amorphous InGaZnO4 cooled from the melt at 3 K/ps, Ga atom (bonded to 4 O; 3.60 Å from the defect) at an O vacancy (charge 0; the missing O was bonded to 2 In, 1 Ga and 1 Zn; nearest metals Zn at 1.5 Å, In at 1.9 Å, Ga at 2.1 Å, In at 3.0 Å and Ga at 3.6 Å); LAK on r2SCAN geometries (remark: such values missed their lab check; a learned potential made the glass; includes a lasting rearrangement of the glass); quadrupole coupling C_Q of ⁷¹Ga: 19.4 MHz